DFT results

DFT-r2SCAN gives the (10-11) surface plane of LiTaO$_{3}$ (lithium tantalate) (space group R3c) (LiNbO3-type structure, 16.9 Å slab, with a stepped cut in a cell of 5.47 × 9.09 Å at 86°, on one of the slab's two faces, for the O atom 0.46 Å below the outermost atom) (remark: may depend on the slab's thickness; the slab may have begun to change phase, so it may depend on the thickness) a partial charge from Bader analysis of -1.15 e and a shortest O-Ta interatomic distance of 1.78 Å. DFT-r2SCAN predicts that the (001) surface plane of PdSi (palladium monosilicide) (space group Pnma) (MnP-type structure, axes b < a < c, 18.4 Å slab, with a stepped cut in a cell of 6.56 × 6.56 Å at 116°, for the outermost Si atom) has a partial charge from Bader analysis of 0.21 e and a minimum Si-Si distance of 2.348 Å. DFT-r2SCAN gives the (111) surface plane of CdS (cadmium sulfide) (space group F-43m) (20.4 Å slab, with a stepped cut in a cell of 8.31 × 8.31 Å at 60°, on one of the slab's two faces, for the S atom 0.12 Å below the outermost atom) (remark: may depend on the slab's thickness) a partial charge from Bader analysis of -0.93 e and a shortest S-Cd interatomic distance of 2.555 Å. DFT-r2SCAN predicts that the (111) surface of GaP (space group F-43m) (18.9 Å slab, with a stepped cut in a cell of 7.71 × 7.71 Å at 60°, on one of the slab's two faces, for the P atom 0.08 Å below the outermost atom) (remark: may depend on the slab's thickness) has a partial charge from Bader analysis of -0.73 e and a shortest P-Ga interatomic distance of 2.289 Å. DFT-r2SCAN predicts that the (0001) surface plane of AlN (aluminum nitride) (space group P6$_{3}$mc) (wurtzite structure, 19.9 Å slab, with a stepped cut in a cell of 6.21 × 6.21 Å at 60°, on one of the slab's two faces, for the Al atom 1.24 Å below the outermost atom) (remark: may depend on the slab's thickness) has a partial charge from Bader analysis of 2.42 e and a shortest Al-N interatomic distance of 1.96 Å. DFT-r2SCAN predicts that the (001) surface plane of BaTiO$_{3}$ (barium titanate) (space group P4mm) (tetragonal perovskite structure, 16.5 Å slab, with a stepped cut in a cell of 7.94 × 7.94 Å, on one of the slab's two faces, for the Ti atom 1.92 Å below the outermost atom) (remark: in r2SCAN the structure is unstable, or nearly so, even before it's strained; may depend on the slab's thickness) has a partial charge from Bader analysis of 2.22 e and a shortest Ti-O interatomic distance of 1.781 Å. DFT-r2SCAN gives the (100) surface plane of AlSb (aluminum antimonide) (space group F-43m) (18.5 Å slab, with a stepped cut in a cell of 6.18 × 6.18 Å, for the outermost Sb atom) (remark: the clean faces are a reconstruction, which may need heat to form; may depend on the slab's thickness) a partial charge from Bader analysis of -1.44 e and a shortest Sb-Al interatomic distance of 2.513 Å. DFT-r2SCAN gives the (210) surface plane of Ir (iridium) (space group Fm-3m) (15.5 Å slab, with a stepped cut in a cell of 4.71 × 7.19 Å at 77°, for the Ir atom 1.41 Å below the outermost atom) a partial charge from Bader analysis of 0.04 e and a minimum Ir-Ir distance of 2.557 Å.